ZnSi8P (P-3m1, trigonal)
functional: r2SCAN
calculated band gap: 0.2 eV

Sn4Pt4Hf3Lu (P-43m, cubic)
functional: Meep, on r²SCAN
photomask dense-line image contrast: 93.8 %
reticle-induced offset in best focus between two pitches: 6.5 nm